crystal & system & theory & remark & result \\
\hline
bare amorphous InGaZnO4 & surface O atom (bonded to Ga, and to C of the adsorbate; 0.4 Å above the adsorbate-free surface's top heavy atom) beside intact adsorbed CO2, coverage 0.86 per nm² & PBEsol ΔSCF on r²SCAN+rVV10 geometries & its lab check passed, but had no case like this; one small patch, and a learned potential made the glass; a bond of the surface opens & core-level O 1s binding energy (from the vacuum level of the adsorbate-free surface, calibrated to one measured line) 537.96 eV; core-level O 1s binding-energy shift (relative to the substrate's own line) 1.87 eV \\
clean Ru(0001) & Si atom (in ClSi; bonded to Cl, and to 3 Ru of the surface) of reacted Si2Cl6 (split into ClSi (on Ru), 3 × Cl (on Ru) and Cl2Si (on Ru)), surface concentration Γ = 0.99 nm⁻² & r²SCAN+rVV10 & other products may be lower & bond length Si-Cl 2.04 Å; shortest bond length Si-Ru (to the surface) 2.25 Å; longest bond length Si-Ru (to the surface) 2.45 Å; height above the adsorbate-free surface's top heavy atom 1.8 Å \\
surface dissociation step SiCl$_{2}$I* + * → SiClI* + Cl* on Co/Si-terminated CoSi(100) & - & optB88-vdW//rev-vdW-DF2 & the same calculation in rev-vdW-DF2 missed its lab check & activation barrier from the adsorbed reactant 0.24 eV \\
vacancy-compensated Fe-doped HfO$_{2}$ in the antipolar Pbca structure, 12.5% Fe on cation sites, 3.12% V_O on O sites & zero external stress, random alloy modelled by one Hf$_{28}$Fe$_{4}$O$_{62}$ SQS & DFT-LDA & not checked against measurements; an electronic state is unsure & energy relative to the polar Pca21 phase -9.2 meV per formula unit \\
bare RuAl(110) & surface Ru atom (bonded to 6 Al and 4 Ru, and to Si of the adsorbate; 0.1 Å above the adsorbate-free surface's top heavy atom; one of 2 alike) beside reacted SiCl2 (split into ClSi (on Al and Ru) and Cl (on Al and Ru)), coverage 1.00 per nm² & r²SCAN on r²SCAN+rVV10 geometries & other products may be lower & Bader charge of Ru (ground state) -1.97 e; Bader charge of Ru (with the core hole, counting its charge) -1.81 e \\
2H-molybdenum(IV) sulfide & point defect O$_{i}$ & HSE & - & distance from the O atom to its nearest neighbour, S (charge 0) 1.46 Å \\
tetragonal germanium oxide & point defect Al$_{Ge}$, charge 0, spin 1/2, about Cs symmetry, nucleus: Al with 6 O at 1.83 to 1.97 Å, part of the defect, 1.97 Å from the atom with the most spin & HSE & the isotropic part lacks core polarization & isotropic ²⁷Al hyperfine coupling a -14.2 MHz; axial ²⁷Al hyperfine coupling b (A∥ = a + 2b) 0.94 MHz \\
a Si dangling bond (backed by two Si and one O) near the interface of HfSiO4 on Si(001) & 0.6 Å into the Si from interface 2, the lower (001) face of Si against HfSiO4, total charge 0, reaction: Si• + HF → Si-F + H & HISS + transition-state theory with a kT/h prefactor & one path at one site in one model; the released atom ends up bonded, not free; an end point may not be fully relaxed; more than one step, with one saddle converged; not checked against measurements & log10 of the zero-point-corrected reverse rate per second (at 125 °C) -13.2; log10 of the zero-point-corrected reverse rate per second (at 400 °C) -2.3 \\